Crystal & Case & Method & Remark & E_seg relative to a substitutional site in bulk W (negative if bound) [eV] \\
\hline
Ti at the Σ5 symmetric tilt grain boundary with [001] tilt axis and (210) GB plane in bcc W & segregation site: most open W, boundary area per solute atom = 0.90 nm² & r²SCAN & this method missed its lab check & -0.07 \\